{"formula": "ordered Cd0.5Zn0.5WO4", "sg": "P2", "case": "H_i^{0}, 24 atoms per supercell", "xc": "GGA-PBE", "net spin moment of the cell [μB]": 1, "largest spin moment on one atom [μB]": 0.846}
{"formula": "KAgO2", "sg": "Cmcm", "case": "Sr_K, with 25% strontium", "xc": "r2SCAN+D3(BJ)", "net spin moment of the cell [μB]": 1, "largest spin moment on one atom [μB]": 0.212}
{"formula": "ordered YGa0.5Al0.5O3", "sg": "R3", "case": "Hf_Y (site 1 of 2), substitution level 1/8", "xc": "mBJ", "net spin moment of the cell [μB]": 1, "largest spin moment on one atom [μB]": 0.370}
{"formula": "MgCdTe2", "sg": "P3m1", "case": "Bi substituting for Te (next to 3 Cd and 1 Mg), 1 in 18", "xc": "DFT-LDA", "remark": "doubtful", "net spin moment of the cell [μB]": 0.445, "largest spin moment on one atom [μB]": 0.073}